Computed values

InGaZnO4 (amorphous), O atom (bonded to 2 In and 2 Zn; 2.81 Å from the defect) at interstitial H (charge +1; as a hydroxyl; nearest metals Zn at 2.2 Å, Zn at 2.4 Å, Zn at 2.7 Å, In at 2.7 Å and In at 2.9 Å) | r2SCAN (remark: such values missed their lab check; a learned potential made the glass) | electric quadrupole coupling constant C_Q of the O-17 nucleus -2.42 MHz | η (EFG) 0.61